DFT results

Compound; Symmetry; Method; Remark; Mixing enthalpy with respect to Immm K3H2F and Immm Cs3H2F [meV per atom]
monoclinic Cs3K3H4F2; C2; PET-MAD-S 1.6 (machine-learned potential); doubtful: the cell and its end members may not have kept one structure; 22.51